Simulation summary

With PBEsol on HSE06 geometries, we obtain for a F-for-O substitution complexed with a Mg-for-Al substitution in theta-Al2O3 (charge -1, spin 1/2, on the O site with 3 Al at a mean 1.83 Å and the Al site with 6 O at a mean 1.93 Å, about C1 symmetry, nucleus: Al with 4 O at 1.74 to 1.84 Å, 2.63 Å from the atom with the most spin) (remark: this charge is never the stable one) an aluminum-27 nuclear quadrupole coupling eQV_zz/h of -7.69 MHz and a ∫(ρ↑ − ρ↓) dV over the atom's Voronoi cell of 0.141 electrons.